Calculations on Au2Cu3 intermetallic in C2/m, monoclinic with EAM (force field) (remark: without LO-TO splitting) yield a top zone-centre optical mode of 227 cm^-1.

Calculations on NiAgAl2 in R-3m with EAM (force field) (remark: doubtful: it relaxed to a cell whose proportions differ from the given one's by over 8%) yield a V/N of 15 Å^3/atom.